Computed values

compound, space group, system, functional, remark, result
amorphous In-Ga-Zn-O (In:Ga:Zn = 1:2:1), -, "O atom (bonded to 2 In and 1 Ga; 3.45 Å from the defect) at an O vacancy holding two H (charge +2; as one H on metal and a hydroxyl; the missing O was bonded to 2 In, 1 Ga and 1 Zn; nearest metals Zn at 2.0 Å, Ga at 2.1 Å, In at 2.5 Å, In at 2.9 Å and Ga at 3.2 Å)", r²SCAN, "not checked against measurements; a learned potential made the glass; without the cell's charged background, about 0.2 eV higher per unit of positive charge; with the core hole its sign may differ", initial-state O 1s binding-energy shift (relative to its element's mean in the defect-free film) 0.36 eV; initial-state O 1s binding-energy shift (relative to the same atom without the defect) 0.39 eV
Mo, No. 229, substitutional Fe on the Mo site at the maximum of the generalized stacking fault energy (GSFE) curve for 1/2[11-1] slip on the (112) plane, PBEsol on r2SCAN geometries, not checked against measurements, "segregation energy (on the site nearest the fault plane, negative if bound) -0.501 eV"
gas-phase reaction InH2I → InH + HI, -, -, transition-state theory on CCSD(T)//PBE0-D3(BJ), not checked against measurements, log10 of the high-pressure rate constant in s⁻¹ (200 °C) -4.9; log10 of the high-pressure rate constant in s⁻¹ (300 °C) -1.6; log10 of the high-pressure rate constant in s⁻¹ (400 °C) 0.6
elementary step Me-amd_ads + HCOOH_ads → HMe-amd_ads + HCOO_ads on the (10-15) facet of Ru, -, "HMe-amd: N,N'-dimethylacetamidine, Me-amd: N,N'-dimethylacetamidinate", r2SCAN+rVV10//rev-vdW-DF2, not checked against measurements, reaction energy (each species adsorbed separately) -0.82 eV